{"formula": "Sr4GaSb4", "sg": "P42/nmc", "xc": "r2SCAN+rVV10", "electrons per atom (filled shells, Ga 4s)": 1.2, "band centre from the Fermi level (filled shells, Ga 4s) [eV]": -6.97, "electrons per atom (filled shells, Ga 4p)": 2.2, "electrons per atom (filled shells, Sb 5s)": 1.7, "band centre from the Fermi level (filled shells, Sb 5s) [eV]": -8.34, "electrons per atom (filled shells, Sb 5p)": 4.4}
{"formula": "Al₂CsF₈Rb", "sg": "R-3, no. 148", "xc": "r2SCAN", "electrons per atom (filled shells, Cs 5p)": 5.9, "band centre from the valence band top (filled shells, Cs 5p) [eV]": -3.78, "electrons per atom (filled shells, Rb 4p)": 6.0, "band centre from the valence band top (filled shells, Rb 4p) [eV]": -5.88, "electrons per atom (filled shells, Al 3p)": 0.5, "band centre from the valence band top (filled shells, Al 3p) [eV]": -1.75}
{"formula": "Ba4Sr8Ca", "sg": "R-3m", "xc": "r2SCAN", "electrons per atom (filled shells, Ba 5p)": 6.0, "band centre from the Fermi level (filled shells, Ba 5p) [eV]": -14.66}
{"formula": "InNa₄O₈Tl₃", "sg": "R-3m, no. 166", "xc": "r2SCAN", "electrons per atom (filled shells, Tl 6s)": 0.8, "band centre from the valence band top (filled shells, Tl 6s) [eV]": -4.94, "electrons per atom (filled shells, Tl 6p)": 0.8, "band centre from the valence band top (filled shells, Tl 6p) [eV]": -2.50, "electrons per atom (filled shells, In 5s)": 0.6, "band centre from the valence band top (filled shells, In 5s) [eV]": -4.13}